compound, symmetry, case, functional, remark, result
ZrCu, No. 8, +1% biaxial strain parallel to (100), EAM (force field), doubtful: it relaxed to a cell whose proportions differ from the given one's by over 8%, volume 18 Å³/atom
hcp Os, -, +2% biaxial strain parallel to (11-20), GGA-PBEsol, without LO-TO splitting, ω_max(Γ) 202 cm⁻¹